Compound  Space group  Functional  Volume [Å³/atom]
tetragonal Ag2MgGeS4  I-4  PET-MAD-S 1.6 (machine-learned potential)  22.4